Simulation summary

added ruthenium atom in borosilicate glass with B:Si = 4:15, mean over cells' lowest sites by HSE06 on r²SCAN geometries (remark: not checked against measurements; the glass is a bond-switching model) → (1+/2+) thermodynamic transition level above the valence band edge 2.02 eV, (0/1+) thermodynamic transition level above the valence band edge 4.49 eV, acceptor ionization energy (1-/0) 5.35 eV
hydroxylated m-ZrO2(-111) (per nm²: 2.3 terminal OH, 2.3 μ-OH, 2.3 H2O), band of the wag of OH2 bonded to Zr (mixed with the rock of OH2 bonded to Zr; 3 modes per cell), 1.3 nm² cell by r²SCAN+rVV10 (remark: such values missed their lab check in r2SCAN+rVV10) → intensity-weighted centroid of the harmonic frequencies 1053 cm⁻¹, harmonic frequency ω of the deuterated analog (D for H) 766 cm⁻¹
the third intermediate in the aqueous cleavage of the Si-O bond of SiF3-OSi(NH2)3 (a cluster model of silicon oxynitride) by HF, 3 further explicit waters, etchant at 1 mol/L, associative path; at this point: adduct by ωB97M-V/SMD//B3LYP-D4 → Wiberg bond index (WBI) for the Si-O bond to the departing group 0.49, IAO atomic charge at the Si centre 1.96 e, leaving O atom charge (IAO) -1.00 e
rhombohedral LiNbO3 (lithium metaniobate) in R3c, rhombohedral, LiNbO3-type structure, in shear on (0001) along [-1100], other stresses relaxed by HSE06 on r²SCAN geometries (remark: on a coarse k-mesh that may miss the band edges) → band-gap energy at the highest point of the r2SCAN stress–strain curve 5.30 eV
non-crystalline In–Ga–Zn oxide with [In]:[Ga]:[Zn] = 1:4:1, O atom (neighbours Ga at 1.81 Å (which has 3 O), Ga at 1.88 Å (4 O), In at 2.19 Å (5 O); 2.78 Å from the defect) at an O vacancy (charge +1; the missing O was bonded to 3 Ga; nearest metals Ga at 1.7 Å, Ga at 2.1 Å, Ga at 2.4 Å, Ga at 3.4 Å and In at 3.6 Å) by LAK on r²SCAN geometries (remark: a learned potential made the glass; this form is never the stable one in HSE06) → s-orbital spin population in the atom's PAW sphere 0.005 electrons, on-site p spin magnetisation within the PAW radius 0.069 electrons
bilayer of a-Al2O3 on top of a-InGaZn4O7, O atom (bonded to 1 Al at 1.84 Å, 1 Zn at 2.04 Å and 2 In at 2.23 to 2.49 Å; 3.9 Å from the defect's centre; 0.2 Å into the amorphous InGaZn4O7 from the interface) at an O vacancy with added 2 F (charge 0; 0.9 Å into the amorphous Al2O3 from the interface) in a stack by PBEsol ΔSCF on HSE06 geometries (remark: atoms' shifts narrowly missed their lab check; one small model of the interface) → ΔEB(O 1s) relative to the same atom in the defect-free system 0.19 eV, O 1s core-level shift in the initial-state approximation, with respect to the same atom in the absence of the defect 0.29 eV, final-state term of ΔEB(O 1s) relative to the same atom in the defect-free model -0.10 eV
α-cristobalite SiO2(101) with 4.9 single silanols per nm², band of the bend of OH bonded to Si (the lower in wavenumber of 2 such; one mode per cell) at the reacting site after the step O-HfCl3* + H2O → O-HfCl2(OH)* + HCl (earlier: HfCl4 binds at O-H and loses Cl as HCl), 1.6 nm² cell by PBEsol (remark: not checked against measurements; the product may have lower forms; less sure, as it couples to atoms that were held; rough, from few k-points) → IIR per cell (in-plane, x + y) 40 km/mol
non-polar orthorhombic (Pbcn) Hf0.5Zr0.5O2, stress-free, one quasi-random Hf16Zr16O64 cell by r²SCAN+rVV10 → unit-cell volume per cation site 36.68 Å^3
amorphous InGaZnO4 cooled from the melt at 3 K/ps, Ga atom (neighbours O at 1.81, 1.85, 1.87 and 1.87 Å; nearest metal Zn at 2.80 Å; 2.29 Å from the defect) at an O vacancy (charge +2; the missing O was bonded to 2 In, 1 Ga and 1 Zn; nearest metals In at 2.0 Å, Zn at 2.1 Å, Ga at 2.3 Å, In at 2.8 Å and In at 2.8 Å) by LAK ΔSCF on r²SCAN geometries (remark: not checked against measurements; a learned potential made the glass; includes a lasting rearrangement of the glass; without the cell's charged background, about 0.2 eV higher per unit of positive charge) → ΔBE(Ga 2p) relative to the Ga mean in the defect-free film 0.04 eV
gas-phase dissociative electron attachment e⁻ + IrCp(C2H4)(CO) → IrCp(C2H4)⁻ + CO by PBE0-D3(BJ)//ωB97X-D3(BJ) (remark: not checked against measurements) → reaction threshold energy from thermochemistry at 0 K 1.95 eV
monoclinic hafnium(IV) oxide, hydrogen–oxygen defect pair (H_i–O_i), charge 0, spin 1/2, about C1 symmetry, nucleus: Hf with 7 O at 2.03 to 2.26 Å, 2.19 Å from the atom with the most spin by DD-PBE0 on HSE06 geometries (remark: this charge is never the stable one) → local spin population from Voronoi analysis -0.010 electrons
non-crystalline In–Ga–Zn oxide with [In]:[Ga]:[Zn] = 5:1:3, In atom (neighbours O at 2.11, 2.17, 2.17, 2.20 and 2.32 Å; H at 1.88 Å; nearest metal Ga at 3.11 Å; 1.88 Å from the defect) at interstitial H (charge -1; as H on metal; nearest metals In at 1.9 Å, In at 2.1 Å, Ga at 2.2 Å, Zn at 3.0 Å and Zn at 3.1 Å) by LAK on r²SCAN geometries (remark: such values missed their lab check, which had only other elements; a learned potential made the glass; usually not the lowest form at this charge) → quadrupole coupling constant C_Q of ¹¹⁵In -189 MHz, asymmetry parameter η of the electric field gradient tensor 0.43
Au in Fm-3m, jump of one solute Pd atom into a neighboring Au vacancy, 2.92 Å jump with fractional vector 0, 0.5, 0.5 by RPBE (remark: not checked against measurements) → saddle-point energy relative to the initial state 0.78 eV
Cl loss from SiH2Cl* to give SiH2* and Cl* on the Si-terminated (210) facet of HfSi (axis convention b < c < a) by RPBE//rev-vdW-DF2 → reaction barrier measured from the adsorbed reactant 0.03 eV
H_i defect in amorphous Ga-Zn oxide, cation ratio Ga:Zn = 1:5, 150-atom sample no. 3, Fermi level at the conduction band minimum, against ½H2 by HISS (remark: a learned potential made the glass; the activation energy is too high, to judge by measurements) → combined formation (lowest) and long-range migration energy, E_f + Eb, in the +1 charge state 0.80 eV
(2×1) Si(100) with Cl on every dimer atom, one each, etch step (*Ge)SiCl3 + *Ge-Cl → *Ge-*Ge + SiCl4(g) (SiCl4 leaving, with a neighbour's Cl; once the site has reacted with 2 Cl2; Ge in place of three of the site's Si neighbours), 1.18 nm² cell by rev-vdW-DF2//r²SCAN+rVV10 (remark: not checked against measurements; includes the strain of a crowded layer; other bonds change too) → reaction energy with the adsorbed products as the final state -1.17 eV